Computed values

single silicon atom on the (0001) face of rhenium
functional: r2SCAN+rVV10
remark: this method missed its lab check on barriers
hopping diffusion barrier in the easiest direction: 0.257 eV

m-hafnium dioxide, C_O-Ti_Hf complex, charge +2, on the O site with 3 Hf at 2.04 to 2.14 Å, atom: O with 1 C at 1.50 Å, 2 Hf at 2.18 to 2.19 Å and 1 Ti at 2.32 Å, 1.5 Å from the defect
functional: r2SCAN ΔSCF
remark: such values missed their lab check
core-level O 1s binding-energy shift (relative to the same site in the perfect crystal): 1.83 eV
core-level O 1s binding-energy shift (relative to the mean over O's sites in the perfect crystal): 1.58 eV
initial-state part of the O 1s shift (relative to the same site in the perfect crystal): 1.96 eV
final-state (screening) part of the O 1s shift (relative to the same site in the perfect crystal): -0.13 eV

β-Si3N4(0001) (NH2: 6.0 nm⁻², NH: 6.0 nm⁻²), band of the symmetric Si-N stretch of NH bonded to two Si (mixed with the rock of CH3 bonded to Si; symmetric Si-C stretch of CH3 bonded to Si; one mode per cell) at the reacting site after the step N-H* + SiMe3Cl → N-SiMe2Cl* + CH4, 1.5 nm² cell
functional: HSE06-D3(BJ)
remark: such values missed their lab check in r2SCAN+rVV10; the product may have lower forms; less sure, as it couples to atoms that were held
harmonic wavenumber: 730 cm-1

the reaction CH3CH(CH3)NCHCHNC(CH2)CH3* → CH3CH(CH3)NCH* + CH3C(CH2)NCH* on Ni/Si-terminated NiSi(010) (axes b < a < c)
functional: r2SCAN+rVV10//rev-vdW-DF2
remark: the same calculation in rev-vdW-DF2 missed its lab check; the saddle has no imaginary mode on a rigid slab
activation barrier from the adsorbed reactant: 1.47 eV
energy of the transition state relative to the gas-phase reactant: -3.27 eV